Compound, Space group, Theory, Remark, Pressure derivative of the highest mode frequency [cm-1/GPa], Mode Grüneisen parameter γ of the highest optical phonon, "Lowest mode Grüneisen parameter γ_i, excluding modes below 50 cm-1", Bulk modulus of elasticity [GPa]
Cr(SO4)2, C2/m, r2SCAN+U+rVV10, "In frozen waves, with the same functional and other k-points, the mode nearest to the one at 76 cm⁻¹ lies at 92, so that frequency is doubtful; In frozen waves, with the same functional and other k-points, the mode nearest to the one at 1591 cm⁻¹ lies at 1324, so that frequency is doubtful", 174.9, 1.96, 0.04, 18